First-principles data

[DFT-PBEsol] Ba-Rh-Zn compound BaRh₂Zn₂ (I4/mmm), neutral Rh monovacancy, relative to the pure elements, supercell of 25 atoms: defect formation energy = 0.36 eV
[DFT-PBEsol] Fe-Pt-Pd compound Fe₂Pt₂Pd₅ (C2/m), (100) facet, 8.2 Å thick film: surface energy σ = 2.19 J/m2
[DFT-HSE06] Ni-Au compound Ni₄Au₃ (I4/mmm), (100) facet, 6.9 Å thick film (remark: doubtful): vacuum work function = 4.59 eV
[r2SCAN+SOC] 1T'-TaTe2 (C2/m), Bi substituting for Te (site 3 of 3), 1 in 18: density of states N(E) averaged over approximately EF ± 0.4 eV = 0.405 states/eV per atom